DFT results

Formula & System & Theory & Remark & Vertical defect level above the valence band edge of amorphous Y2O3, charge state +2 to +1 [eV] & E_rel (q: +2 → +1, after the vertical transition) [eV] & Vertical defect level above the valence band edge of amorphous Y2O3, charge state +1 to +2 [eV] & E_rel (q: +1 → +2, after the vertical transition) [eV] & Mass-weighted displacement ΔQ between charge states +2 and +1 [amu^½ Å] \\
\hline
oxygen vacancy near the a-Y2O3/a-SiO2 interface & 5.3 Å into the amorphous Y2O3 from interface 1, at a site bonded to 3 Y & HSE06 & one site in one model; a lower structure may be missing; this method missed its lab check; includes rebonding & 4.74 & 1.21 & 2.30 & 1.23 & 6.2 \\